## cubic TiNbCo4 (#216), neutral Co antisite on the Nb site, 24-atom supercell
DFT-PBEsol results
remark: doubtful
net spin moment of the cell: 7.295 μB

## cubic tellurium (Te) (#221), (111) slab, t_film = 3.6 Å
DFT (r2SCAN) results
density of states within about 0.2 eV of the Fermi level: 0.740 states/eV per atom

## tetragonal NbNiAl2 (#119), Hg-on-Al substitution (site 1 of 2), 1 out of 18
DFT-PBE results
density of states within about 0.4 eV of the Fermi level: 0.811 states/eV per atom

## orthorhombic dinickel germanide
DFT (r2SCAN) results
density of states within about 0.4 eV of the Fermi level: 0.465 states/eV per atom